Simulation summary

compound & space group & system & method & result \\
\hline
SnCu$_2$Zr & P6$_3$/mmc & -3.6% biaxial strain in the (0001) plane & r2SCAN & near-Fermi-level density of states (DOS, window half-width ≈ 0.2 eV) 0.138 states/eV per atom; E$_{strain}$ 40.28 meV per atom; mean biaxial stress (tension positive) -10.86 GPa \\
InSc$_3$O & Pm$\bar{3}$m & - & LAK & near-Fermi-level density of states (DOS, window half-width ≈ 0.2 eV) 0.726 states/eV per atom \\
In$_2$Sc$_2$C & R$\bar{3}$m & - & r2SCAN+SOC & near-Fermi-level density of states (DOS, window half-width ≈ 0.2 eV) 0.450 states/eV per atom \\
Co$_2$WHf$_3$Ge$_3$ & Amm2 & on the lattice of Ti3WCo2Ge3 & HSE06 & near-Fermi-level density of states (DOS, window half-width ≈ 0.2 eV) 0.306 states/eV per atom \\